Calculated properties

At the r2SCAN level, N-site Rh in hexagonal vanadium mononitride (space group #187) shows a Bader charge of Rh of -0.69 e, a magnetic moment of Rh of 0 μB, a relaxation volume of 14.9 Å³, a shortest Rh-V distance of 2.16 Å and a shortest Rh-N distance of 2.28 Å.

At the r2SCAN level, Rh interstitial in a-Ge$_2$As$_3$Se$_5$ (charge 0, mean over cells) (remark: a learned potential made the glass; charge or spin leaves the guest in some cells; the guest binds to a flaw of the glass in some cells) shows a Bader charge of Rh (at the start of migration) of 0.04 e, a net spin moment (at the start of migration) of 1 μB, a distance from Rh to its nearest atom (at the start of migration) of 2.42 Å and a strain energy of the glass (at the start of migration) of 2.30 eV.

According to r2SCAN on r2SCAN+rVV10 geometries, a surface Rh atom (bonded to 9 Rh, and to S of the adsorbate; 0.1 Å above the adsorbate-free surface's top heavy atom; one of 2 alike) beside reacted MeSH (split into CH3S (on Rh) and H (on Rh)) on bare Rh(111) surface (coverage 1.01 per nm²) (remark: other products may be lower) has a Bader charge of Rh (ground state) of 0.01 e and a Bader charge of Rh (with the core hole, counting its charge) of -0.10 e.

At the r2SCAN level, Rh interstitial in a-Si$_2$N$_2$O (charge -1, mean over cells' lowest sites) (remark: a learned potential made the glass) shows a Bader charge of Rh of -0.66 e and a net spin moment of 0.0 μB.